At the RPBE//rev-vdW-DF2 level, the loss of one Cl atom from adsorbed AlCl₃I to the Al/Sc-terminated Al₃Sc(111) surface, leaving AlCl₂I* and Cl* (remark: this method puts whole depositions too far uphill) shows an energy of reaction with all species adsorbed separately of -0.59 eV.
According to RPBE//rev-vdW-DF2, breakdown of NH₂NH already adsorbed on rhodium (111) into NH₂* and NH* (remark: not checked against measurements) has an energy of reaction with all species adsorbed separately of -1.16 eV.
According to optB88-vdW//r2SCAN+rVV10, the reaction Al(iBu)3 → C12H26Al* + H* (by C-H scission; Al(iBu)3 = triisobutylaluminium) on Ru (0001), bare (surface cell area 1.57 nm²) (remark: not checked against measurements) has a reaction energy with the products still adsorbed and the surface annealed, referenced to the separated reactants of -2.81 eV.
At the r2SCAN+rVV10//rev-vdW-DF2 level, *SiF₄ → *SiF₃ + *F on Ir(211) predosed with silicon to 16.4 atoms nm⁻² (supercell area of 1.09 nm²) (remark: not checked against measurements; the surface itself rearranges; the layer rearranges into a lower form than its reference; the layer is metastable) shows an energy of reaction with all species adsorbed separately of -0.80 eV.
At the HSE06-D3(BJ)//r2SCAN+rVV10 with a CCSD(T) cluster correction level, the etch step (*Ge)2SiH2 + H(g) → (*Ge)SiH3 + *Ge• (H• breaking the Si-Ge back bond, from the Si side; once the site has reacted with 1 H2) on Si₀.₅Ge₀.₅(100) (2×1) reconstruction with one H on each atom of the dimers (initial bond lengths at one Si site: Si–H 1.49 and 1.49 Å, Si–Ge 2.38 and 2.38 Å, cell area 1.22 nm²) (remark: not checked against measurements; one random arrangement of the alloy) shows a reaction energy referenced to the separated reactants of -1.19 eV.
According to r2SCAN+rVV10, the reaction Hf(MeCp)2Me2 → C14H19Hf* + H* (by C-H scission; Hf(MeCp)2Me2 = dimethylbis(methylcyclopentadienyl)hafnium) at a full inhibitor layer of aniline (bound by aniline → C6H6N* + ½ H2; 2.0 per nm²) on W (110), bare (surface cell area 1.48 nm²) (remark: not checked against measurements) has an energy of the adsorbed products relative to the separated reactants of -1.44 eV.
According to HSE06-D3(BJ)//r2SCAN+rVV10, the reaction Cl* + H* → HCl(g) (recombinative desorption) at neighbouring atoms of two dimers in one row (Si-Cl and Si-H) on otherwise H-covered Si(001)-2×1, strained by +1.5% in its plane (2.44 nm² cell) (remark: not checked against measurements) has a reaction energy with products at infinite separation of 3.12 eV, a ΔEr to the adsorbed product state, prior to desorption of 2.87 eV and a desorption energy of the gaseous product of 0.26 eV.
At the r2SCAN+rVV10//rev-vdW-DF2 level, the reaction AlBrCl* → AlCl* + Br* on Al-terminated γ-TiAl(110) (remark: this method puts whole depositions too far uphill; the slab's lower magnetic state isn't used) shows an energy of reaction with all species adsorbed separately of 0.23 eV.